Calculations on neutral W on the Ta site in TaW6Al [P4/mmm] (32-atom simulation cell) with DFT (r2SCAN) yield a DOS within ~0.4 eV of EF of 0.649 states/eV per atom.
With optB88-vdW, we obtain for Rh substituting for Co in YCo2AlC [Cmcm] (1 in 12) a DOS within ~0.4 eV of EF of 0.610 states/eV per atom.
Calculations on ScAg2In4 [P4/mmm] with r2SCAN-L yield a DOS within ~0.4 eV of EF of 0.373 states/eV per atom.
Calculations on a neutral Ti-on-Ta antisite in Ti2TaNbC4 [R-3m] (32-atom cell) with DFT (r2SCAN) yield a DOS within ~0.4 eV of EF of 0.280 states/eV per atom.
Calculations on ZrNiCuSi2 [I-4m2] with hybrid DFT (HSE06) yield a DOS within ~0.4 eV of EF of 0.218 states/eV per atom.
Calculations on Cs2K2NiO4 [Cm] with PBEsol+SOC yield a DOS within ~0.4 eV of EF of 0.640 states/eV per atom, a maximum local spin moment of 0.847 Bohr magnetons and a maximum absolute local orbital moment of 0.133 Bohr magnetons.
Calculations on a Ru atom occupying a Rh lattice site in Hf2Ti3Rh [R-3m] (1/4 substitution) with vdW-DF2 yield a DOS within ~0.4 eV of EF of 1.397 states/eV per atom.
With HSE12, we obtain for Ba4Ag3Cu [Pmm2] a DOS within ~0.4 eV of EF of 0.588 states/eV per atom.